optB88-vdW on rev-vdW-DF2 geometries gives an ordered monolayer of the phosphonic acid C4H11O3P (R-PO(OH)2 → RPO3H* + ½ H2, R = butyl) on (0001) face of bare cobalt (3.81 molecules/nm², 1 per cell) (remark: not checked against measurements; uncertain by about 0.2 μB) a FM slab spin moment difference, coated minus uncoated of 0.0 μB per molecule.